We ran r2SCAN on substitutional Te on the O site (Te$_{\mathrm{O}}$) in zinc oxide (ZnO) (spin-polarized, total moment 0 μB at charge state +4 and 1 μB at charge state +3, not the lowest-energy structure but a metastable one at charge state +3) (remark: the same atoms are lower as another defect; one charge is never the lowest (negative U); an unsure charge correction; one charge would lose its carrier to a band) and found that its mass-weighted displacement ΔQ between the charge states (+4/+3) is 8.53 amu^½ Å and its largest displacement of an atom between the charge states (+4/+3) is 0.81 Å.